Crystal; Space group; Theory; Remark; Result
intermetallic V₄Al₂₃; P6₃/mmc; optB88-vdW//rev-vdW-DF2; not checked against measurements; "formation free energy at 200 °C including harmonic vibrational contributions -0.160 eV per atom; formation free energy at 300 °C including harmonic vibrational contributions -0.156 eV per atom; formation free energy at 400 °C including harmonic vibrational contributions -0.152 eV per atom"
wurtzite AlN; -; r2SCAN+rVV10//rev-vdW-DF2; not checked against measurements; "Gibbs free energy of formation at 200 °C from solid Al and N₂ gas at 1 bar (harmonic approximation) -1.409 eV per atom; Gibbs free energy of formation at 300 °C from solid Al and N₂ gas at 1 bar (harmonic approximation) -1.355 eV per atom; Gibbs free energy of formation at 400 °C from solid Al and N₂ gas at 1 bar (harmonic approximation) -1.302 eV per atom"
gamma-VH₂; Fm3̄m; optB88-vdW//rev-vdW-DF2; not checked against measurements; "Gibbs free energy of formation at 200 °C from solid V and H₂ gas at 1 bar (harmonic approximation) 0.051 eV per atom; Gibbs free energy of formation at 300 °C from solid V and H₂ gas at 1 bar (harmonic approximation) 0.101 eV per atom; Gibbs free energy of formation at 400 °C from solid V and H₂ gas at 1 bar (harmonic approximation) 0.152 eV per atom"
cubic NiP₂; Pa3̄; r2SCAN+rVV10//rev-vdW-DF2; not checked against measurements; "formation free energy at 200 °C with harmonic phonons, referenced to solid Ni and black phosphorus -0.420 eV per atom; formation free energy at 300 °C with harmonic phonons, referenced to solid Ni and black phosphorus -0.414 eV per atom; formation free energy at 400 °C with harmonic phonons, referenced to solid Ni and black phosphorus -0.409 eV per atom"
Hf₃P (hafnium phosphide); P4₂/n; RPBE//rev-vdW-DF2; not checked against measurements; "formation free energy at 200 °C with harmonic phonons, referenced to solid Hf and black phosphorus -0.753 eV per atom; formation free energy at 300 °C with harmonic phonons, referenced to solid Hf and black phosphorus -0.750 eV per atom; formation free energy at 400 °C with harmonic phonons, referenced to solid Hf and black phosphorus -0.746 eV per atom"
alpha-TiBr₃; -; rev-vdW-DF2; "not checked against measurements; has imaginary modes; open d shells are described poorly without a U"; "Gibbs free energy of formation at 200 °C from solid Ti and Br₂ gas at 1 bar (harmonic approximation) -1.182 eV per atom; Gibbs free energy of formation at 300 °C from solid Ti and Br₂ gas at 1 bar (harmonic approximation) -1.125 eV per atom; Gibbs free energy of formation at 400 °C from solid Ti and Br₂ gas at 1 bar (harmonic approximation) -1.068 eV per atom"
CrB-type NbB; Cmcm; RPBE//rev-vdW-DF2; not checked against measurements; "formation free energy at 200 °C including harmonic vibrational contributions -0.780 eV per atom; formation free energy at 300 °C including harmonic vibrational contributions -0.775 eV per atom; formation free energy at 400 °C including harmonic vibrational contributions -0.771 eV per atom"
high-temperature V₃O₅; C2/c; optB88-vdW//rev-vdW-DF2; "not checked against measurements; open d shells are described poorly without a U"; "Gibbs free energy of formation at 200 °C from solid V and O₂ gas at 1 bar (harmonic approximation) -2.287 eV per atom; Gibbs free energy of formation at 300 °C from solid V and O₂ gas at 1 bar (harmonic approximation) -2.228 eV per atom; Gibbs free energy of formation at 400 °C from solid V and O₂ gas at 1 bar (harmonic approximation) -2.170 eV per atom"